Computed values

Compound & Symmetry & Functional & Result \\
\hline
ordered Ba$_{0.2}$Sr$_{0.8}$O & R-3m & HSE06 & calculated band gap 4.20 eV \\
spinel zinc gallate & Fd-3m & r2SCAN & lattice thermal conductivity in its best direction at 300 K by the Boltzmann equation in r2SCAN 23.68 W/(m K) \\